Computed values

When orthorhombic Co₂RuNiCu₃ (space group Amm2) is calculated with r2SCAN meta-GGA (remark: doubtful), the volume is 11.7 Å³ per atom.
We ran HSE06 hybrid DFT on NaBaLaBr6 (space group P3) and found that its volume is 30.9 Å³ per atom.
We ran r2SCAN meta-GGA on trigonal MgHg₂S₃ (space group P3̄m1) and found that its volume is 20.1 Å³ per atom.
We ran DFT (PBEsol) on monoclinic PdAuCu₃ (space group C2/c) and found that its volume is 13.2 Å³ per atom.